Simulation summary

RPBE gives NbTaSc$_{2}$O$_{8}$(001) in Immm (3.4 Å film) (remark: doubtful: it includes the strain energy of another functional's geometry) a surface energy of 0.69 J/m2.